{"formula": "WMgN2", "sg": "R3m", "xc": "r2SCAN meta-GGA", "magnetic moment [μB per atom]": 0.0}